Crystal, Case, Method, Remark, Quadrupole coupling C_Q of ¹⁷O [MHz], Field-gradient asymmetry η
low-density amorphous InGaZnO₄ (4.75 g/cm³), "O atom (bonded to 1 In, 1 Ga and 1 Zn; 3.80 Å from the defect) at interstitial H (charge +1; as a hydroxyl; nearest metals Zn at 2.4 Å, Zn at 2.4 Å, Ga at 2.7 Å, In at 2.9 Å and Zn at 3.4 Å)", r2SCAN, such values missed their lab check; a learned potential made the glass, 4.47, 0.69